At the DD-PBE0 on HSE06 geometries level, vanadium (V, which isn't a vacancy) on Mg's site in MgO [Fm-3m] (charge 0, spin 3/2, about Oh symmetry, nucleus: V with 6 O at 2.14 Å, part of the defect and with the most spin) (remark: not checked against measurements) shows a ⁵¹V nuclear quadrupole coupling constant (NQCC) of 0.00 MHz.
At the hybrid DFT (HSE06) level, C on Si's site next to vanadium (V, which isn't a vacancy) on Si's site in 4H-SiC [P63mc] (4H polytype, charge -1, spin 1, on the quasi-cubic site of Si and the quasi-cubic site of Si, about C1 symmetry, nucleus: V with 4 C at 2.01 to 2.05 Å, part of the defect and with the most spin) (remark: not checked against measurements) shows a ⁵¹V nuclear quadrupole coupling constant (NQCC) of -2.48 MHz and an asymmetry of the EFG tensor of 0.88.